compound; symmetry; system; functional; result
Zn2SSe; P3m1; +2% [11-20] uniaxial strain, lateral dimensions fixed; SevenNet-0 (machine-learned potential); "energy relative to the unstrained cell 2.624 meV/atom; uniaxial stress, positive in tension 1.892 GPa"
ZrO2; P42/nmc; -0.75% biaxial strain in the (110) plane; PBEsol; "energy relative to the unstrained cell 1.764 meV/atom; mean in-plane stress, positive in tension -3.253 GPa"